crystal; case; functional; remark; defect-induced C 1s core-level binding energy shift (initial-state approximation, mean of 2 atoms at 3.0 Å from the defect centre, lower-valued of 2 groups there) [eV]; initial-state C 1s BE shift due to the defect for the atom with the higher of 2 distinct values 3.0 Å from its center [eV]; change in initial-state Si 2p binding energy caused by the defect at one atom 3.0 Å from its centre [eV]; change in initial-state Si 2p binding energy caused by the defect at one atom 3.1 Å from its centre [eV]; defect-induced C 1s core-level binding energy shift (initial-state approximation, mean of 3 atoms at 3.1 Å from the defect centre, lower-valued of 2 groups there) [eV]; initial-state C 1s BE shift due to the defect for the atom with the higher of 2 distinct values 3.1 Å from its center [eV]
SiO2/4H-SiC(11-20); "C vacancy (charge +1; spin moment 1 μB; 2.2 Å into the 4H-SiC from the interface; nearest its centre are O at 0.3 Å, Si at 1.9 Å and Si at 1.9 Å) in a stack"; PBEsol on HSE06 geometries; "atoms' shifts narrowly missed their lab check; one small model of the interface; atoms move off their sites"; 0.65; 0.73; 0.31; 0.71; 0.46; 0.59